We ran vdW-DF on a trigonal Al2 Cu3 Hf2 Ni1(11-20) slab [P3m1] (10.4-Å-thick slab) and found that its electronic DOS in a window of about ±0.2 eV centered on the Fermi energy is 0.603 states/eV per atom.
When Ir3InAl2 [P4/mmm] is calculated with HSE06, the electronic DOS in a window of about ±0.4 eV centered on the Fermi energy is 0.198 states/eV per atom.
We ran r2SCAN on substitutional Sc on the Ti site (site 1 of 3) in trigonal ordered Hf0.5Ti1.5CAs [P3m1] (1 of 12 replaced) and found that its electronic DOS in a window of about ±0.4 eV centered on the Fermi energy is 0.519 states/eV per atom.
We ran HSE06 on Zr2BiAs [P63/mmc] and found that its electronic DOS in a window of about ±0.4 eV centered on the Fermi energy is 0.253 states/eV per atom.
We ran PBEsol on a sheet of InCrS3 and found that its maximum local spin moment is 2.730 μ_B.
When tetragonal B1 Ir2 La1 Zn2 [P4/mmm] is calculated with BEEF-vdW, the electronic DOS in a window of about ±0.4 eV centered on the Fermi energy is 0.331 states/eV per atom.
When substitutional Nb on the Hf site in rhombohedral ordered Hf1.5Zr0.5C [R-3m] (1 of 12 replaced) is calculated with HSE06 (remark: doubtful: it includes the strain energy of another functional's geometry), the ΔE_sub is 0.37 eV.
We ran HSE06 on a tetragonal Ca1 Ga1 Pt2 Si1(100) slab [P4/nmm] (6.2-Å-thick slab) (remark: doubtful: it includes the strain energy of another functional's geometry) and found that its surface formation energy is 1.04 J/m2.
We ran PBEsol on Te substituting for P in Ni8In2P [P4/mmm] (1 in 4) and found that its electronic DOS in a window of about ±0.4 eV centered on the Fermi energy is 0.842 states/eV per atom.
We ran OFR2 on monoclinic Ba2 Hf1 O8 Zr2 [C2/m] and found that its volume is 16.2 Å³/atom.
We ran r2SCAN+SOC on the neutral La self-interstitial in monoclinic La2 Sn1 Zn5 [P21/m] (32 atoms per supercell, pure elements as reference) (remark: doubtful: it includes the strain energy of another functional's geometry) and found that its E_form is 0.72 eV.
When a hexagonal Cu2 Hf1(10-11) slab [P6/mmm] (15.6-Å-thick slab) is calculated with r2SCAN, the average nearest-neighbor distance is 2.515 Å, the z_max − z_min of the slab's atomic positions is 14.35 Å and the minimum interatomic distance is 2.394 Å.